Computed values

Task: estimate the SevenNet-0 (machine-learned potential) result for Ge1 Hf1 O4 (I-4m2).
Answer: ΔE_f -2.52 eV per atom

Task: estimate the DFT (r2SCAN) result for V3Te (Pm-3m).
Answer: DOS near E_F (about ±0.2 eV) 0.825 states/eV per atom, mean Fermi velocity ⟨v_F⟩ 3.035 10⁵ m/s, free-carrier plasma energy averaged over all directions 4.059 eV and direction-averaged ρλ 10.40 10⁻¹⁶ Ω m²

Task: estimate the DFT (r2SCAN) result for Pb1 Si1 Sn1 Sr2 (Pm).
Answer: volume 31.3 A^3/atom

Task: estimate the DFT (r2SCAN) result for Br6 Hg1 In1 K1 (P312).
Answer: crystal density 4.389 g/cc, mean nearest-neighbor separation 2.780 Å, lattice parameter a 7.123 Å, c lattice constant 7.181 Å and average nearest-neighbor distance at the 6-coordinate K site 3.297 Å

Q: What does DFT-LDA give for InGaS2 (I4/mcm)?
A: The volume is 21.5 A^3/atom.

Task: estimate the DFT (r2SCAN) result for Cu2 Sb1 Te1 (P-6m2) (remark: doubtful).
Answer: mean Fermi velocity ⟨v_F⟩ 8.268 10⁵ m/s

Q: What does DFT (PBEsol) give for Ba2 O6 Y1 Zr1 (C2/m) (remark: without LO-TO splitting)?
A: The maximum zone-center phonon frequency (no LO-TO splitting) is 711 1/cm.

Task: estimate the DFT (PBEsol) result for Cu3 Mg2 Ni1 (R-3m) (remark: without LO-TO splitting).
Answer: maximum zone-center phonon frequency (no LO-TO splitting) 327 1/cm